a search for surface states (r2SCAN+rVV10) run on tetragonal TlInTe2 (I4/mcm) (remark: may differ on a face or cut of like energy) finished: theoretical band gap narrowing due to unoccupied surface states = 0.00 eV, theoretical intrusion of filled surface bands into the bulk gap = 0.00 eV, theoretical energy range of the band gap covered by surface states = 0.00 eV